Simulation summary

We ran HSE06 on the S<sub>O</sub> defect in rock-salt MgO (charge +1, spin 1/2, about D2h symmetry, nucleus: Mg with 6 O at 2.10 to 2.11 Å, 3.63 Å from the atom with the most spin, mean of 4 alike) (remark: the isotropic part lacks core polarization) and found that its isotropic ²⁵Mg hyperfine coupling a is 0.50 MHz and its axial ²⁵Mg hyperfine coupling b (A∥ = a + 2b) is -0.07 MHz.
We ran HSE06 on Mg on Si's site next to P on C's site in 4H-SiC (space group P63mc) (4H polytype, charge +2, spin 3/2, on the quasi-cubic site of C and the quasi-cubic site of Si, about C3v symmetry, nucleus: Mg with 4 C at 2.09 to 2.36 Å and 1 P at 2.39 Å, part of the defect, 2.09 Å from the atom with the most spin) (remark: the isotropic part lacks core polarization) and found that its isotropic ²⁵Mg hyperfine coupling a is -4.80 MHz and its axial ²⁵Mg hyperfine coupling b (A∥ = a + 2b) is 1.20 MHz.